First-principles data

Calculations on Ti(OiPr)4 adsorbed on bare anatase TiO2(101) (coverage 0.52 per nm², reacted: split into TiC9H21O3 (on O and Ti) and C3H7O (on Ti), 1 Ti-O bond opened) with HSE06-D3//r2SCAN+rVV10 (remark: not checked against measurements; other products may be lower) yield an adsorption energy of the reacted state relative to the gas-phase molecule (negative if exothermic) of -3.28 eV. Calculations on adsorption structure of H₂S on bare, non-hydroxylated m-HfO₂(1̄11) (coverage 0.76 per nm², reacted: split into SH (on Hf) and H (on O), 1 S-H bond opened) with HSE06-D3//r2SCAN+rVV10 (remark: not checked against measurements; other products may be lower) yield an adsorption energy of the reacted state relative to the gas-phase molecule (negative if exothermic) of -1.70 eV. Calculations on atomic N adsorbed on α-cristobalite SiO2(101) with 4.9 Si-CH3 per nm² (coverage 0.61 per nm², reacted: CH3N (with CH3 from the surface, on Si)) with RPBE-D3//r2SCAN+rVV10 (remark: not checked against measurements; other products may be lower) yield an adsorption energy of the reacted state relative to the gas-phase molecule (negative if exothermic) of -3.71 eV. Calculations on hexafluorobutadiene adsorbed on Ru(0001), with a quarter layer of O in hcp hollows (2×2) (coverage 0.99 per nm², reacted: split into F (on Ru) and C4F5 (on O and Ru), 1 C-F bond opened) with r2SCAN+rVV10 (remark: not checked against measurements; other products may be lower) yield an adsorption energy of the reacted state relative to the gas-phase molecule (negative if exothermic) of -3.12 eV. With r2SCAN+rVV10, we obtain for EtSH adsorbed on hydroxylated wurtzite ZnO(10-10), with 3.0 terminal OH, 3.0 bridging OH and 3.0 H2O per nm² (coverage 0.75 per nm², reacted: split into C2H5S (on Zn) and OH2 (with OH from the surface, unbound), 1 S-H bond opened) (remark: not checked against measurements; other products may be lower) an adsorption energy of the reacted state relative to the gas-phase molecule (negative if exothermic) of -0.94 eV. Calculations on CF₃COOH on Si(111) whose top Si atoms each carry one H (coverage 0.87 per nm², reacted: C2H2O2F3 (with H from the surface, on Si)) with r2SCAN+rVV10 (remark: not checked against measurements; other products may be lower) yield an adsorption energy of the reacted state relative to the gas-phase molecule (negative if exothermic) of -1.44 eV. Calculations on adsorbed GeCl₄ on a bare α-Al₂O₃ (0001) surface (coverage 0.73 per nm², reacted: split into GeCl3 (on Al and O) and Cl (on Al), 1 Ge-Cl bond opened) with r2SCAN+rVV10 (remark: not checked against measurements; other products may be lower) yield an adsorption energy of the reacted state relative to the gas-phase molecule (negative if exothermic) of -1.97 eV. With rev-vdW-DF2//r2SCAN+rVV10, we obtain for MeSO3H adsorbed on β-Si3N4(0001) with 6.0 NH2 and 6.0 NH per nm² (coverage 0.67 per nm², reacted: split into CH3SO3 (unbound) and H (on N), 1 O-H bond opened) (remark: not checked against measurements; other products may be lower) an adsorption energy of the reacted state relative to the gas-phase molecule (negative if exothermic) of -1.44 eV. Calculations on AlMe2Cl adsorbed on GaN(10-10), with one F on each top Ga and one H on each top N (coverage 1.01 per nm², reacted: split into AlCH3FCl (with F from the surface, on F) and CH3 (on Ga), 1 Al-C bond opened) with ωB97M-V//r2SCAN+rVV10 (remark: not checked against measurements; counts from the monomer, though the vapour can be largely dimers; other products may be lower) yield an adsorption energy of the reacted state relative to the gas-phase molecule (negative if exothermic) of -2.66 eV.